Si diffusion along the Σ9 (114)[1-10] symmetric tilt grain boundary in bcc W by DFT (PBEsol) (remark: the same calculation in r2SCAN missed its lab check) -> segregation energy referenced to the solute's lowest-energy site in bulk W (negative values favor segregation) -1.56 eV